Computed values

With r2SCAN+rVV10, we obtain for a C atom (in C3H9Si; bonded to 3 H and Si; one of 3 alike) of the adsorbed product of the step SiMe3(NMe2) → SiMe3* + NMe2* on adsorbate-free Cu(100) (coverage 0.99 × 10¹⁴ cm⁻²) (remark: the product may have lower forms) a shortest C–H bond of 1.09 Å, a longest C–H bond length of 1.10 Å, an interatomic distance between bonded C and Si atoms of 1.90 Å and a height above the topmost non-hydrogen atom of the adsorbate-free surface of 3.0 Å.
With a mean-field microkinetic model on rev-vdW-DF2 (worse than guessing on published processes), we obtain for thermal ALD of Ir on Ir(111) from Ir(Me-amd)(CO)2, then HI, then H2 (doses: 10 Pa for 2 s then 100 Pa for 10 s then 100 Pa for 10 s, with 5 s purges, Me-amd: N,N'-dimethylacetamidinate) (remark: this model missed its lab check; the model has no sink for the precursor's carbon, so any that stays limits growth; by-products leave only because the model's crowding weakens their binding; self-limited growth, with solid C favoured; growth that counts as self-limited may still rise with the dose) a net Ir GPC at 200 °C of 1.2 atoms/nm² and a net Ir GPC at 300 °C of 16 atoms/nm².
With CCSD(T)//PBE0-D3(BJ), we obtain for the gas-phase reaction Ga(tBu)3 + H2O → Ga(tBu)2(OH) + isobutane (remark: not checked against measurements) a ΔH_rxn at 298 K of -105.2 kJ/mol.
Calculations on the step from cyclo[C(C(C)(CH))CCC(CH3)(O)CHCH]* and O* (initial state) to cyclo[C(C(C)2)CCC(CH3)(O)CHCH]* and OH* (final state) on the Ru(10-11) facet with harmonic transition-state theory on rev-vdW-DF2 (remark: this method missed its lab check on barriers) yield a lg(kf/s⁻¹) at 200 °C, site-normalised, unit coverages of -5.6, a lg(kf/s⁻¹) at 300 °C, site-normalised, unit coverages of -2.3, a lg(kf/s⁻¹) at 400 °C, site-normalised, unit coverages of 0.1 and a 300 °C reverse rate constant per site at unit coverages, log10(k/s⁻¹) of 4.7.
With scalar-relativistic MP2, we obtain for an isolated neutral Be–I atom pair (lowest-energy state found, zero impact parameter, as a function of c.m. collision energy) (remark: not checked against measurements) a minimum approach distance at an energy of 1000 eV of 0.3782 Å and a minimum approach distance at an energy of 3000 eV of 0.2352 Å.
With r2SCAN-D4//ωB97X-D3(BJ), we obtain for the prereaction adduct in the vapor-phase silylation CoCl2 + SiH4 → Co(SiH3)Cl + HCl (quartet state) (remark: not checked against measurements) a H(298 K) − ΣH(free reactants, 298 K) of -32.7 kJ/mol.
Calculations on F adsorbed on a freestanding MoSe2 monolayer (coverage of 0.66 × 10¹⁴ cm⁻²) with ωB97M-V//r2SCAN+rVV10 (remark: not checked against measurements) yield an adsorption energy, negative when adsorption is favourable of -1.25 eV and an adsorption energy relative to ½ F2 of -0.43 eV.
With r2SCAN, we obtain for Co substituting for Al at the Σ5 (210)[001] symmetric tilt grain boundary in L12 Al3Sc (0.89 solute atoms per nm²) a minimum Co-Al distance of 2.37 Å and a dilation normal to the GB plane relative to the clean GB of -0.12 Å.
Calculations on a surface Si atom (bonded to 3 Si, and to O of the adsorbate; 0.5 Å below the adsorbate-free surface's top heavy atom) beside intact adsorbed EtOH on clean Si(100)-p(2×2) with buckled dimers (coverage 0.85 × 10¹⁴ cm⁻²) with r2SCAN on r2SCAN+rVV10 geometries yield a net Bader charge of the silicon atom in the ground state of 0.18 e and a Bader charge of Si with the core hole (hole charge included) of -0.57 e.
Calculations on an H atom (of a hydroxyl; nearest O at 0.966 and 2.47 Å; its O has Ga at 1.88 Å (which has 4 O), In at 2.15 Å (5 O)) at interstitial H (charge +1; as a hydroxyl; nearest metals Ga at 2.4 Å, In at 2.6 Å, Zn at 3.2 Å, Zn at 3.4 Å and Ga at 3.8 Å) in a-InGaZnO4 at a low density of 5.24 g/cm³ with LAK on r2SCAN geometries (remark: such values missed their lab check, which had only other elements; a learned potential made the glass; the structure isn't a minimum in HSE06) yield a ²H NMR quadrupolar coupling parameter C_Q of 0.299 MHz and an EFG asymmetry parameter η of 0.09.
With r2SCAN + SOC + Boltzmann transport with a constant mean free path, we obtain for ZrSi2-type LuGe2 (r2SCAN-optimized geometry with lattice parameters c < a < b) (remark: not checked against measurements) a transverse orbital magnetoresistance Δρ/ρ at Bλ = 100 T nm (averaged over three axes) of 1.9 %, a transverse orbital magnetoresistance Δρ/ρ at Bλ = 1000 T nm (averaged over three axes) of 47 %, an orbital Δρ/ρ (B ∥ I, three-axis average, Bℓ = 100 T nm) of 0.87 % and an orbital Δρ/ρ (B ∥ I, three-axis average, Bℓ = 1000 T nm) of 19 %.
With HSE06, we obtain for C on N's site next to C on N's site in Si2N2O [Cmc21] (charge +1, spin 1/2, about C1 symmetry, nucleus: C with 3 Si at 1.82 to 1.87 Å, part of the defect and with the most spin) (remark: this charge is never the stable one) a ¹³C hyperfine tensor eigenvalue with the smallest absolute value of -5.83 MHz, a middle principal component of the carbon-13 HFC tensor (ordered by magnitude) of -17.8 MHz, an A(¹³C) principal value (largest in magnitude) of 168 MHz and a core-polarization contribution to the ¹³C isotropic hyperfine coupling constant of -60.6 MHz.
With r2SCAN, we obtain for an added nitrogen atom in amorphous TiSi (in one cell, at the most stable site, with nearby atoms Si 1.80, Ti 2.06, Ti 2.07, Ti 2.19, Ti 2.19, Ti 2.35 Å away) (remark: a learned potential made the glass) an ω_min of the three N vibrational modes in the frozen-host approximation of 350 1/cm, a frequency of the second-lowest of the three nitrogen vibrational modes with the host held fixed of 488 1/cm and a highest of the three N vibrational frequencies with host atoms fixed of 642 1/cm.
Calculations on the reaction Mo(CH2CHCH2)Cp(CO)2* → Mo(CH2CHCH)Cp(CO)2* + H* on Mo(110) precovered with 11.4 H per nm² (surface cell area 1.75 nm²) with harmonic transition-state theory on optB88-vdW//rev-vdW-DF2 (remark: the same calculation in rev-vdW-DF2 missed its lab check on clean surfaces' barriers; may be too fast, as any rise to the separated fragments isn't counted) yield a log10(sr) at 300 °C, with sr the reactive sticking coefficient without blocking by the layer of 0.0.
Calculations on a surface Hf atom (bonded to 6 O, and to F of the adsorbate; 1.9 Å below the adsorbate-free surface's top heavy atom) beside intact adsorbed hexafluorobutadiene on hydroxylated monoclinic HfO2 (-111) facet with 2.3 terminal OH and 2.3 μ-OH groups per nm² (coverage 0.76 × 10¹⁴ cm⁻²) with HSE06 ΔSCF on r2SCAN+rVV10 geometries (remark: its lab check passed, but had no case like this; a bond of the surface opens; less sure for a transition metal in a compound) yield a Hf 4f7/2 CLS relative to the substrate component of 0.21 eV.
Calculations on an isolated pair of neutral Cd and Os atoms (lowest electronic state found, relative to the separate atoms) with scalar-relativistic MP2 (remark: not checked against measurements; lacks spin-orbit coupling, which matters here) yield a pair potential V(r) at r = 1.1 Å of 176.4 eV, a pair potential V(r) at r = 1.2 Å of 114.9 eV, a pair potential V(r) at r = 1.3 Å of 74.96 eV, a pair potential V(r) at r = 1.4 Å of 50.17 eV, a pair potential V(r) at r = 1.5 Å of 32.66 eV and a pair potential V(r) at r = 1.6 Å of 21.72 eV.
Calculations on substitutional Sc on the Al site at the (111) intrinsic stacking fault in AlP [F-43m] (0 charge state, referenced to the corresponding site in the bulk) with PBEsol on rescaled r2SCAN geometries (VASP) (remark: not checked against measurements) yield an E_seg (hexagonal stacking, 0.4 Å from the fault midplane toward the cation face) of -0.071 eV and a segregation energy E_seg (negative if favourable) in locally hexagonal stacking, 2.8 Å from the fault centre on the anion-face side of -0.028 eV.
With HSE06 ΔSCF on r2SCAN+rVV10 geometries, we obtain for a Cl atom (in ClF; bonded to F, and to O of the surface) of reacted ClF3 (split into ClFO (with O from the slab, with no bond to the surface) and 2 × F (on Si)) on SiO2 (amorphous, dried, strained and exposed Si, free OH: 1.4/nm²) (coverage 0.69 × 10¹⁴ cm⁻²) (remark: its lab check passed, but had no case like this; one small patch, and a learned potential made the glass; the surface is metastable, as it has a lower form; other products may be lower; less sure, as electrons probably drifted into a level that the hole pulls down) a binding energy Eb of the chlorine 2p3/2 level with respect to the vacuum level of the surface without adsorbates (calibrated to one measured line) of 211.22 eV.
Calculations on Cu on Ga's site in wurtzite GaN [P63mc] (charge -1, spin 1/2, about Cs symmetry, nucleus: N with 3 Ga at 1.90 to 1.91 Å and 1 Cu at 2.05 Å, 2.05 Å from the atom with the most spin) with DD-PBE0 on HSE06 geometries yield an isotropic ¹⁴N hfcc of 2.59 MHz, a nitrogen-14 anisotropic hyperfine parameter (A∥ − a)/2 of 1.83 MHz, a ¹⁴N quadrupole coupling constant e²qQ/h of -1.14 MHz and a net unpaired spin inside the atomic Voronoi polyhedron of 0.030 electrons.
With transition-state theory on ωB97M-V//PBE0-D3(BJ) with Lindemann falloff, we obtain for the gas-phase reaction Al(N(CH3)2)2Cp → Al(CH3NCH2)Cp + HN(CH3)2 (remark: this method missed its lab check on main-group rates; the saddle lies below the separated products) a log10 of the rate coefficient in s⁻¹ at 300 °C with N2 as bath gas at 100 Pa of -6.7.
With HISS + one-dimensional multiphonon theory with HSE06 coupling, we obtain for Li on Ga's site in beta-Ga2O3 [C2/m] (on the Ga site with 4 O neighbours at a mean 1.84 Å, net spin 2 μB at charge 0 and 1 μB at charge -1) (remark: the host also self-traps holes; from an extrapolated curve; near or past the s-wave limit, so it only shows fast capture; such values missed their lab check badly, and real capture can be far faster) a hole-capture cross section of the -1 charge state at 300 K, direct multiphonon process of 1.2e-14 cm².
With r2SCAN + SOC, we obtain for Ti3Rh2In3 [P-62m] (r2SCAN structure) a ρ₀λ product along a (constant mean free path approximation) of 44.8 ×10⁻¹⁶ Ω m², a ρ₀λ product along c (constant mean free path approximation) of 16.0 ×10⁻¹⁶ Ω m² and a ρ·λ (constant-MFP model, with ρ taken as 3/Tr σ) of 28.0 ×10⁻¹⁶ Ω m².
With r2SCAN, we obtain for an O atom (bonded to 2 In and 2 Zn at 1.86 to 2.22 Å) in a-In–Ga–Zn–O with cation ratio In:Ga:Zn = 2:1:1 (quenched, defect-free, sample ID 4) (remark: such values missed their lab check; a learned potential made the glass) a ¹⁷O NMR quadrupolar coupling parameter C_Q of -1.99 MHz and an EFG asymmetry parameter η of 0.80.
Calculations on P incorporated on the Sb sublattice (PSb) in zinc-blende GaSb [F-43m] (charge state q = 0) with r2SCAN yield a P-Ga bond length (4 nearest Ga atoms) of 2.44 Å and a stretching force constant between phosphorus and each of its 4 nearest gallium atoms of 4.5 eV/Å².
With HSE06 on r2SCAN+rVV10 geometries, we obtain for a free-standing (001) film of 6 cation layers cut from polar orthorhombic (Pca21) ZrO2 (polar axis c, with 1 × (OH⁻ added on the positive face and H⁺ added on the negative face) per 27 Å² cell) (remark: not checked against measurements; sensitive to the arrangement of H; the k-mesh can miss a band edge) an IE (positive polar face) of 7.21 eV, an ionisation energy I of the surface with negative bound charge of 7.19 eV, an electron affinity (positive polarization face) of 2.36 eV, an E_vac − E_CBM at the negative polar face of 2.34 eV and a theoretical bandgap (counting any surface states) of 4.8 eV.
Calculations on the reaction cyclo[C(CH2CH3)CH2CH2CHCH]* → EtCpH* + H* on Co(0001) (EtCpH: 1-ethylcyclopentadiene) with RPBE//rev-vdW-DF2 (remark: not checked against measurements) yield a reaction energy for separately adsorbed reactants and products of -0.19 eV.
Calculations on SiFI3 on Si-terminated tetragonal MoSi2(112) with detailed balance with unit sticking on rev-vdW-DF2 (remark: this method missed its lab check on binding energies; an adsorbate has partly split) yield a log10 k_des(200 °C) in s⁻¹ of -2.9, a log10 k_des(300 °C) in s⁻¹ of 0.4 and a log10 k_des(400 °C) in s⁻¹ of 2.6.
Calculations on La6Pd13Zn4 [Im-3m] (r2SCAN structure) with r2SCAN + Boltzmann transport with a constant mean free path (remark: not checked against measurements) yield a transverse orbital magnetoresistance Δρ/ρ at Bλ = 100 T nm (averaged over three axes) of 2.2 %, a transverse orbital magnetoresistance Δρ/ρ at Bλ = 1000 T nm (averaged over three axes) of 56 %, an orbital Δρ/ρ (B ∥ I, three-axis average, Bℓ = 100 T nm) of 2.3 % and an orbital Δρ/ρ (B ∥ I, three-axis average, Bℓ = 1000 T nm) of 40 %.
With rev-vdW-DF2, we obtain for the reaction WCl5* + Si* → WCl4* + SiCl* on W(110) (remark: this method puts whole depositions too far uphill) a reaction energy for separately adsorbed reactants and products of -0.17 eV.
Calculations on the fragmentation of an isolated TiCl3(OCH2CF3) molecule into TiCl3⁻ and OCH2CF3 upon electron attachment with B2GP-PLYP-D3(BJ)//ωB97X-D3(BJ) (remark: not checked against measurements) yield a 0 K thermochemical limit for the reaction of 2.24 eV.
With PBEsol on r2SCAN+rVV10 geometries, we obtain for a free-standing HfO2 slab (parent phase: monoclinic P21/c, orientation: (-111), cation layers: 6) (clean surfaces, 1 Ca substituting for Hf and 1 O vacancy per 44 Å² cell, dopants in the surface cation layer) (remark: the same calculation in r2SCAN+rVV10 missed its lab check) a segregation energy from the film's middle (negative if favorable) of -2.153 eV per Ca.
Calculations on Lu-doped wurtzite AlN with Lu on 33.3% of cation sites ((0001) film, +2% biaxial strain, one Al32Lu16N48 SQS) with LDA (remark: not checked against measurements) yield a static dielectric constant in the c-plane, strain-clamped of 9.95 and a static dielectric tensor component ε33 at fixed strain of 14.19.